Computed values

Task: estimate the DFT-HSE06 result for Mg on B's site next to Si on B's site in BN (F-43m) (charge +1, spin 1/2, about Cs symmetry, nucleus: B with 4 N at 1.53 to 1.56 Å, 1.53 Å from the atom with the most spin, mean of 2 alike) (remark: in a test radical the isotropic part was over 25% off the all-electron value).
Answer: isotropic ¹¹B hyperfine coupling constant -19.2 MHz and dipolar hyperfine coupling T of ¹¹B (A∥ = a_iso + 2T) 1.70 MHz